DFT results

formula & system & functional & remark & (0/−2) CTL below the CBM [eV] \\
\hline
O interstitial in low-density amorphous InGaZnO$_4$ (4.75 g/cm³) & at a site where it rests at charge 0 as a peroxide ion, with O bonded to Ga at 1.86 Å, and O bonded to Zn at 1.97 Å, In at 2.14 Å & DFT (r2SCAN) & a learned potential made the glass; not checked against measurements, and a related check on crystals missed; the RPA puts such levels lower in energy; one site in one model & 0.83 \\